Computed values

Formula	Space group	Case	Functional	Remark	Axial ⁹¹Zr hyperfine coupling b (A∥ = a + 2b) [MHz]
ordered Hf0.5Zr0.5O2	Pc	Ga–Si defect pair (Ga(Hf)–Si(Hf)), polar orthorhombic phase, Hf and Zr in alternate (001) planes, charge 0, spin 1/2, about C1 symmetry, nucleus: Zr with 7 O at 2.04 to 2.33 Å, 3.45 Å from the atom with the most spin	r²SCAN on HSE06 geometries	a lower, rearranged state exists; the isotropic part lacks core polarization; in a test radical the isotropic part was over 25% off the all-electron value	0.20
monoclinic ZrO2	-	Cl–Ta defect pair (Cl(O)–Ta(Zr)), charge 0, spin 1, on the O site with 3 Zr at a mean 2.09 Å, about C1 symmetry, nucleus: Zr with 6 O at 2.03 to 2.26 Å and 1 Cl at 2.61 Å, 3.63 Å from the atom with the most spin	HSE06	hardly checked against measurements for such a metal; the isotropic part lacks core polarization	-0.48